DFT results

Q: What does BLYP give for the CuAu$_2$Pt$_3$ (100) surface in C2/m (8.6 Å thick film) (remark: doubtful)?
A: The near-Fermi-level density of states (DOS, window half-width ≈ 0.2 eV) is 0.656 states/eV per atom.

Task: estimate the PBE result for the (100) surface plane of vanadium dioxide(R) (4.6 Å thick film).
Answer: near-Fermi-level density of states (DOS, window half-width ≈ 0.2 eV) 0.411 states/eV per atom, spin polarization near the Fermi level 99.55 % and highest spin moment of any atom 1.039 μ_B

Q: What does PBE give for NbTiGe$_4$ in F222?
A: The near-Fermi-level density of states (DOS, window half-width ≈ 0.2 eV) is 0.358 states/eV per atom, the isotropic shear modulus μ (Hill approximation) is 86.57 GPa and the Hill-averaged Young's modulus is 211.2 GPa.

Task: estimate the PBEsol result for the Ni$_3$Hf (0001) surface in P6$_3$/mmc (12.9 Å thick film) (remark: doubtful).
Answer: near-Fermi-level density of states (DOS, window half-width ≈ 0.2 eV) 0.370 states/eV per atom

Task: estimate the PW91 result for the Al$_2$NiTa (100) surface in I$\bar{4}$m2 (3.8 Å thick film) (remark: doubtful).
Answer: near-Fermi-level density of states (DOS, window half-width ≈ 0.2 eV) 0.558 states/eV per atom

Q: What does PBE give for the iron tetraboride (010) surface in Pnnm (10.5 Å thick film) (remark: doubtful)?
A: The near-Fermi-level density of states (DOS, window half-width ≈ 0.2 eV) is 0.261 states/eV per atom.

Q: What does PBEsol give for the tetragonal titanium dihydride (101) surface (12.6 Å thick film)?
A: The near-Fermi-level density of states (DOS, window half-width ≈ 0.2 eV) is 0.507 states/eV per atom.

Task: estimate the PBE result for the alpha-dicobalt silicide (010) surface (7.4 Å thick film).
Answer: near-Fermi-level density of states (DOS, window half-width ≈ 0.2 eV) 0.933 states/eV per atom, spin polarization near the Fermi level -46.53 % and highest spin moment of any atom 1.217 μ_B

Task: estimate the PBEsol+SOC result for Pd in Fm-3m.
Answer: near-Fermi-level density of states (DOS, window half-width ≈ 0.2 eV) 2.070 states/eV per atom and mean Fermi velocity ⟨v$_F$⟩ 2.914 10⁵ m/s

Q: What does PBEsol give for the (110) surface of HfTiN2 in P4/mmm (6.6 Å film)?
A: The near-Fermi-level density of states (DOS, window half-width ≈ 0.2 eV) is 0.412 states/eV per atom.

Task: estimate the PBE result for a (110) slab of V$_4$Ta (~8 Å slab cut parallel to {321} of the cubic parent structure, with Ti occupying the outermost V sites).
Answer: near-Fermi-level density of states (DOS, window half-width ≈ 0.2 eV) 1.488 states/eV per atom

Task: estimate the PBEsol+D3 result for SnCuO$_2$ in P4mm.
Answer: near-Fermi-level density of states (DOS, window half-width ≈ 0.2 eV) 0.440 states/eV per atom and mean Fermi velocity ⟨v$_F$⟩ 3.280 10⁵ m/s